When Pb2BiNbO6 [P4/mmm] is calculated with r2SCAN meta-GGA, the average volume per atom is 15 Å³/atom.